DFT results

rev-vdW-DF2 on r²SCAN+rVV10 geometries run on amorphous SiBCN with 8% H (modelled as Si28B24N54C8H10), one CO molecule, at one cell's bottleneck, in a ring of 7 Si, 2 B and 9 N atoms, centred 1.65 Å from the nearest atom of the undisturbed glass, closest contact C to H 1.93 Å (remark: not checked against measurements; the glass is a bond-switching model; for the intact gas, which may also react with the glass) finished: permeation barrier (highest point on the lowest-barrier path through the glass, relative to the free gas) = 0.68 eV, overall diffusion barrier along the optimal minimum-energy path (MEP) through the glass, referenced to the lowest-energy site = 1.08 eV
r²SCAN on PBEsol geometries run on Ru (P63/mmc), randomly placed P atoms on Ru sites, 6.2 per 100 lattice sites finished: approx. Ru share of PDOS(E_F) = 99 %, approx. P share of PDOS(E_F) = 1 %
HISS run on a Si dangling bond (backed by two Si and one O) with B in place of the Si near the interface of Al2O3 on Si(001), 0.6 Å into the Si from interface 2, the lower (001) face of Si against Al2O3 (remark: one site in one model; not checked against measurements) finished: passivation reaction energy (negative if exothermic) exchanging atoms with α-rhombohedral B and Si (Fermi level at mid-gap of Si) = -0.22 eV
PBE0-D3(BJ) run on gas-phase reaction Sn(NHMe)4 → Sn(NHMe)3 + NHMe (remark: not checked against measurements) finished: bond dissociation enthalpy at 298 K = 245.6 kJ/mol, ΔS_rxn at 298 K and 1 bar = 182 J/(mol K)
PBE0-D3(BJ)/SMD//B3LYP-D4 with no outer waters run on reaction [Bi(H₂O)₈]³⁺ + C₂H₃O₂⁻ ⇌ [Bi(C₂H₃O₂)(H₂O)₆]²⁺ + 2 H₂O in aqueous solution, ligand, in any protonation state: acetate (remark: the same calculation in ωB97M-V/SMD missed its lab check; the method's mean absolute error on like measurements is 8.8 log units) finished: log stability constant (log₁₀ K) at 25 °C = 12.3
rev-vdW-DF2 run on AbA BcB AbA BaB AcA polytype of 5-layer MoS₂, atomic planes listed from the bottom, A/B/C for anions and a/b/c for cations (remark: not checked against measurements) finished: lattice constant set equal to that of the freestanding monolayer = 3.163 Å, binding energy per interface between layers = 22.68 meV Å⁻², Δφ (electrostatic potential in vacuum, above minus below) = -63.0 mV, OOP 2D polarization (positive when pointing up) = -0.558 pC/m
RPBE//rev-vdW-DF2 run on monoclinic NbBr₄ (#12) (remark: not checked against measurements) finished: harmonic-phonon reaction enthalpy for formation from solid Nb and Br₂ gas (298 K, 1 bar) = -0.855 eV atom⁻¹
transition-state theory with Eckart tunneling on PW6B95-D3(BJ)//ωB97X-D3(BJ) run on gas-phase reaction SiCl(CH3)3 + Si(NH2)4 → Si(CH3)3(NH2) + SiCl(NH2)3, second reactant: a molecular model of an amino group; surface modeled: silicon nitride (remark: not checked against measurements) finished: log₁₀ of the rate coefficient in cm³ molecule⁻¹ s⁻¹ at 100 °C in the high-pressure limit = -25.7, log₁₀ of the rate coefficient in cm³ molecule⁻¹ s⁻¹ at 200 °C in the high-pressure limit = -23.6, log₁₀ of the rate coefficient in cm³ molecule⁻¹ s⁻¹ at 300 °C in the high-pressure limit = -22.2, log₁₀ of the rate coefficient in cm³ molecule⁻¹ s⁻¹ at 400 °C in the high-pressure limit = -21.2
ωB97M-V//ωB97X-D3(BJ) run on gas-phase negative ion formation via e⁻ + SiHBrI₂ → SiHI₂ + Br⁻ (remark: not checked against measurements) finished: thermodynamic energy threshold E_thr at 0 K = 0.50 eV
PBEsol on r²SCAN geometries run on Ru_Ta substitutional defect in amorphous Ta₄N, averaged over sites (remark: not checked against measurements; a learned potential made the glass; some hops differ from the host atom's; sites were chosen for an easy hop of the host's atom) finished: solute–vacancy binding energy for an adjacent Ta vacancy (positive = attraction) = -0.25 eV, vacancy-assisted diffusion activation energy measured from the Ta self-diffusion value (difference of migration barriers, less the binding to the vacancy) = 0.85 eV
DFT-r2SCAN run on amorphous In-Ga-Zn oxide (In:Ga:Zn = 2:2:1), In atom (bonded to 6 O; to 5 O without the defect; 2.63 Å from the defect) at interstitial H (charge +1; as a hydroxyl; nearest metals Ga at 2.4 Å, In at 2.6 Å, In at 2.7 Å, In at 3.0 Å and Ga at 3.3 Å) (remark: not checked against measurements; a learned potential made the glass; includes a lasting rearrangement of the glass; without the cell's charged background, about 0.2 eV higher per unit of positive charge; with the core hole its sign may differ) finished: initial-state contribution to the In 1s binding energy shift from the average over In atoms in the defect-free film = 0.46 eV, In 1s binding energy shift in the initial-state approximation, relative to the same atom without the defect = 0.13 eV
PBEsol on r²SCAN geometries run on midpoint of the 1/6[11-2](111) slip path in a random fcc Ir₀.₇₅Rh₀.₂₅ alloy, segregation-free (remark: not checked against measurements) finished: gamma-surface energy (GSFE) = 675 mJ/m²